Li2CeN2 in P-3m1, trigonal by derived from the RPA on formation and cohesion (on PBEsol's orbitals) -> E_form(RPA) normalised by the number of N atoms -2.64 eV
BeGeN2 in Pna2_1, orthorhombic by derived from the RPA on formation and cohesion (on PBEsol's orbitals) -> E_form(RPA) normalised by the number of N atoms -1.44 eV
Sr2AuN in Cmcm, orthorhombic by derived from the RPA on formation and cohesion (on PBEsol's orbitals) -> E_form(RPA) normalised by the number of N atoms -2.65 eV
Ca2ZnN2 in I4/mmm by derived from the RPA on formation and cohesion (on PBEsol's orbitals) -> E_form(RPA) normalised by the number of N atoms -1.88 eV
LaB2N3 in Cmc2_1, orthorhombic by derived from the RPA on formation and cohesion (on PBEsol's orbitals) -> E_form(RPA) normalised by the number of N atoms -2.54 eV
Li4CrN3 in C2/m, monoclinic by derived from the RPA on formation and cohesion (on PBEsol's orbitals) -> E_form(RPA) normalised by the number of N atoms -1.71 eV
Li2Sr2BN3 in R-3m, rhombohedral by derived from the RPA on formation and cohesion (on PBEsol's orbitals) -> E_form(RPA) normalised by the number of N atoms -2.22 eV
Mg2NbN3 in C2/m, monoclinic by derived from the RPA on formation and cohesion (on PBEsol's orbitals) -> E_form(RPA) normalised by the number of N atoms -2.18 eV